Calculated properties

Compound	Symmetry	Case	Functional	Work function [eV]	experiment
rutile RuO₂ (100) surface	-	-	DFT-PBEsol	5.65	RuO2 (tetragonal, P42/mnm): work function = 5.2 eV
Cs2KAs	F-43m	(100) surface	DFT-r2SCAN	1.56	-